{"compound": "Ni(CH3CH(CH2)CH3)(tmeda)Cl adsorbed on Al-terminated NiAl(100)", "system": "tmeda: tetramethylethylenediamine", "method": "rev-vdW-DF2", "remark": "some starts fell apart, so it may be short-lived", "Ni-Cl bond length within the adsorbate [Å]": 2.42}